amorphous-state AlF3, ligand transfer F* + Al(CH3)3 → CH3* + AlF(CH3)2, which hands CH3 to a top Al atom (originally bonded to 5 F), in-plane supercell area: 1.39 nm2 / HSE06-D3(BJ)//r²SCAN+rVV10 (remark: r2SCAN+rVV10 missed its lab check on barriers; a higher saddle may lie on the way; one site of one small amorphous model) / forward activation barrier starting from the adsorbed reactant 0.17 eV / ETS relative to the separated reactants -0.65 eV / reverse reaction barrier with the products still adsorbed 0.83 eV / overall barrier height with desorption, max(Ej − Ei) for state j after state i 1.24 eV
a-Al2O3 with an OH site density of 7.2 sites/nm², full inhibitor layer of pivalic acid (bound by tBuCOOH + OH* → C5H9O2* + H2O), lateral cell area 1.11 nm², 3.6 molecules per square nanometre / ωB97M-V//r²SCAN+rVV10 (remark: r2SCAN+rVV10 missed its lab check on layers' densities and losses; one patch of a glass that a learned potential made; the slab has a lower form) / mean reaction energy per molecule -0.67 eV / reaction energy of putting back the most weakly held molecule -0.36 eV
rhodium in Fm-3m, cleavage fracture on a (111) plane decorated with As_Rh substitutional defects, Γ_As = 4.0 nm⁻² (1 per 4 primitive 2D cells), cell charge q = 0, cleaved between atomic planes spaced by 2.19 Å / DFT-r2SCAN / ideal work of separation (rigid, fully separated) 3.773 J/m^2
anatase (titanium dioxide), Co(i) center, at the global minimum of its migration energy profile / DFT-PBEsol (remark: a rival form or path lies close; not checked against measurements) / relaxation volume of the defect with charge +3, electron chemical potential at the VBM 10.2 Å3 / relaxation volume at charge +3, Fermi level at the bottom of the conduction band 6.6 Å3
P42/nmc tetragonal HfO2 containing 6.25% cerium on the metal sites, -2% biaxial strain relative to the polar phase's (001) plane, lowest-energy orientation for this phase, one Hf30Ce2O64 SQS cell / DFT-PBEsol (remark: the same calculation in r2SCAN+rVV10 missed its lab check; functionals disagree widely) / orientationally averaged static dielectric constant, clamped cell 66.9 / out-of-plane static dielectric constant at fixed strain, with the fourfold axis along the film normal 19.5 / smallest principal value of εr^S (static) 19.5 / intermediate principal value of the clamped static dielectric tensor 76.4 / largest principal static dielectric constant at fixed strain 104.8
dried non-crystalline SiO2 with strained, surface-exposed Si and free OH at an areal density of 1.4 nm⁻², C atom (bonded to 3 H and C) of intact adsorbed acetic acid, θ = 0.69 nm⁻² / PBEsol ΔSCF on r²SCAN+rVV10 geometries (remark: its lab check passed, but had no case like this; one small patch, and a learned potential made the glass; the surface is metastable, as it has a lower form; at best metastable, as a reacted form is lower) / C 1s core-electron binding energy (CEBE) from the adsorbate-free substrate's vacuum level on a scale anchored to one measured line 292.31 eV
monoclinic (P21/c) ZrO2, clamped to the polar phase's (101) plane at +3% biaxial strain, in its own lowest orientation / DFT-PBEsol (remark: not checked against measurements) / shortest lattice parameter of the pseudocubic cell 5.017 Å / middle pseudocubic lattice parameter 5.140 Å / pseudocubic long-axis length 5.202 Å
ZrSiO4 in I41/amd, interstitial K / r²SCAN with HSE06 band edges (remark: a lower state may be missing; the carriers may be the host's own; such peaks were too low in GaN) / luminescence band maximum for radiative capture of a hole by the defect with charge 0 4.63 eV
amorphous InGaZnO4 of low density (5.53 g/cm³), Zn atom (neighbours O at 1.93, 1.95 and 1.98 Å; H at 1.70 Å; nearest metal Ga at 3.07 Å; 1.7 Å from the defect) at an O vacancy holding two H (charge 0; as two H on metals; the missing O was bonded to 2 In and 1 Zn; nearest metals In at 2.0 Å, Zn at 2.1 Å, In at 2.1 Å, Zn at 3.6 Å and Zn at 3.6 Å) / DFT-r2SCAN (remark: such values missed their lab check; a learned potential made the glass) / ⁶⁷Zn NMR quadrupolar coupling parameter C_Q -6.4 MHz / EFG tensor asymmetry 0.89
Mo in Im-3m, (533) surface, unreconstructed, vicinal to (211) / RPBE on rescaled PBEsol geometries (remark: not checked against measurements) / vacuum work function 3.86 eV; vs experimental value: Mo (bcc, Im-3m): work function 4.3 eV (polycrystal)
gas-phase dissociative electron attachment e⁻ + SiH3Me → SiH3⁻ + CH3 / B2GP-PLYP-D3(BJ)//ωB97X-D3(BJ) (remark: not checked against measurements) / thermochemical threshold at 0 K 2.43 eV
4H-SiC in P63mc, C on Si's site next to Si on C's site, 4H polytype, charge 0, Cs symmetry, local vibrational mode: the 3rd highest of 4, in a phonon gap / DFT-r2SCAN / fraction of the mode's kinetic energy on one C atom 1.66 Å from the defect C atom 0.38 / fraction of the mode's kinetic energy on one C atom 1.65 Å from the defect C atom 0.19 / kinetic energy distribution (KED) fraction for the C atom in the defect 0.11 / fraction of the mode's kinetic energy on one C atom 1.67 Å from the defect C atom 0.07